Calculated properties

Task: estimate the DFT-r2SCAN result for Ba2Zn3In4Ga in P-4m2.
Answer: unscreened Drude ħω_p 4.72 eV, minimum unscreened ħω_p over polarizations 3.43 eV, first (lowest) plasmon energy 10.62 eV, negative of the ratio of the real to the imaginary part of the permittivity at 633 nm 0.23, αs (opaque sample) 38 % and luminous transmittance T_lum for a 10 nm thin film 25 %

Q: What does DFT-r2SCAN give for Hf5IrZn4 in P4/mmm?
A: The average QTAIM charge of Hf is 1.24 e, the average QTAIM charge of Ir is -2.02 e and the average QTAIM charge of Zn is -1.04 e.

Q: What does r2SCAN+U give for BaMnMoO6 in P312?
A: The mean Bader basin volume V_Bader of Ba is 25.4 Å3, the mean Bader basin volume V_Bader of Mn is 6.7 Å3, the mean Bader basin volume V_Bader of Mo is 8.5 Å3 and the mean Bader basin volume V_Bader of O is 14.8 Å3.

Task: estimate the r2SCAN+U+rVV10 result for CsYCo2Br8 in C2/m.
Answer: theoretical smallest direct band-gap energy Eg,dir 2.78 eV

Task: estimate the DFT-r2SCAN result for CaPt6Ga4 in P-6m2.
Answer: NN Pt–Ga separation 2.50 angstrom and NN Ca–Ga separation 3.16 angstrom

Q: What does r2SCAN+rVV10 give for LaICl2 in P21/m?
A: The occupied Cl 3p band center relative to the valence band maximum is -2.81 eV.

Q: What does DFT-r2SCAN give for PdSn4 in P4/nbm?
A: The density of states at the Fermi level is 0.43 per eV per atom.

Q: What does DFT-r2SCAN give for SmPd2Ga2 in I4/mmm?
A: The NN Pd–Ga separation is 2.51 angstrom and the NN Sm–Ga separation is 3.24 angstrom.

Task: estimate the r2SCAN+U result for SrCo(AsO4)(OH) in P212121.
Answer: electron effective mass along a 0.48 m0, conduction-band effective mass along c 0.48 m0 and me* along b 0.50 m0

Q: What does DFT-r2SCAN give for La5Fe2Ag in I4/mcm?
A: The mean Bader basin volume V_Bader of La is 28.7 Å3, the mean Bader basin volume V_Bader of Fe is 25.8 Å3 and the mean Bader basin volume V_Bader of Ag is 35.1 Å3.

Q: What does DFT-r2SCAN give for MgRhPt2B in P4/mmm?
A: The plasma frequency is 1.23 eV, the rms Fermi velocity ⟨v_F²⟩^(1/2) is 3.48 ×10⁵ m/s, the ρλ is 133 ×10⁻¹⁶ Ω m², the min. plasma freq. is 1.20 eV, the maximum Drude plasma frequency is 1.28 eV and the ρλ product along the best axis is 101 ×10⁻¹⁶ Ω m².

Task: estimate the r2SCAN+U+rVV10 result for CoMnO4 in C2/m.
Answer: NN Co–O separation 1.87 angstrom and NN Mn–O separation 1.90 angstrom